Simulation summary

With MS-B86bl, we obtain for strontium replacing potassium in cubic KYRuH6 (No. 216) (1 out of 8) (remark: doubtful: the moment doesn't fit the electron count, so bands are partly filled on this k-mesh) a calculated max. energy gap near E_F of 2.583 eV and a calculated energy gap between occupied and unoccupied states of 0.000 eV. With mBEEF, we obtain for monoclinic SnGe4Se4Te (No. 8) a calculated max. energy gap near E_F of 0.311 eV and a calculated energy gap between occupied and unoccupied states of 0.311 eV. Calculations on bismuth replacing antimony (site 3 of 3) in monoclinic Al8P2As3Sb3 (No. 8) (1 out of 6) with rev-vdW-DF2 yield a calculated max. energy gap near E_F of 0.798 eV and a calculated energy gap between occupied and unoccupied states of 0.798 eV. Calculations on titanium replacing aluminum in chalcopyrite AgAlTe2 (25% Ti doping) with HSE yield a calculated max. energy gap near E_F of 1.559 eV, a calculated energy gap between occupied and unoccupied states of 1.559 eV, a net spin magnetisation per cell of 1 μB and a largest on-site spin moment of 0.964 μB. When undoped AgAlTe2 (chalcopyrite, I-42d) is measured, the band gap is 2.27 eV (direct). Calculations on a neutral gallium vacancy defect (site 2 of 2) in orthorhombic Sc3Ga3Al2N8 (No. 35) (cell size N_atoms = 32) with DD-r²SCANH (remark: doubtful) yield a calculated max. energy gap near E_F of 1.357 eV. With HSE, we obtain for a neutral sulfur vacancy defect (site 2 of 6) in rhombohedral Zn7S6Se (No. 160) (cell size N_atoms = 42) a calculated max. energy gap near E_F of 2.467 eV and a calculated energy gap between occupied and unoccupied states of 2.467 eV. With PBE0, we obtain for trigonal InGa3P2As2 (No. 156) a calculated max. energy gap near E_F of 2.057 eV and a calculated energy gap between occupied and unoccupied states of 2.057 eV. Calculations on Br substituting for Se (site 4 of 4) in Zr3S2Se4 (P3m1) (1 in 16) with HSE06+D3(BJ) yield a calculated max. energy gap near E_F of 0.711 eV and a calculated energy gap between occupied and unoccupied states of 0.000 eV. With HSE, we obtain for orthorhombic In4AlP2As3 (No. 44) a calculated max. energy gap near E_F of 1.086 eV and a calculated energy gap between occupied and unoccupied states of 1.086 eV. Calculations on copper replacing zinc in monoclinic Rb4CdZnSn2 (No. 12) (1 out of 4) with HSE (remark: doubtful: the run may have ended in a false, metastable or unconverged electronic or spin state) yield a calculated max. energy gap near E_F of 0.467 eV, a calculated energy gap between occupied and unoccupied states of 0.000 eV, a net spin magnetisation per cell of 1 μB and a largest on-site spin moment of 0.121 μB. Calculations on LaZnPO (R-3m) with HSE yield a calculated max. energy gap near E_F of 2.091 eV and a calculated energy gap between occupied and unoccupied states of 2.091 eV. Measurements on LaZnPO (phase not stated) find an optical gap of 1.7 eV (direct allowed; weak absorption tail below 3 eV, assigned with bulk data and calculations, optical absorption). Calculations on hexagonal NaBeSb (No. 194) with GGA-PBEsol yield a calculated max. energy gap near E_F of 0.857 eV and a calculated energy gap between occupied and unoccupied states of 0.857 eV.